First-principles data

## gaseous SiF3(acac)⁻, doublet, anion of: (acetylacetonato)trifluorosilane
ωB97X-D3(BJ) results
Hirshfeld spin population on the acetylacetonato ligand: 0.98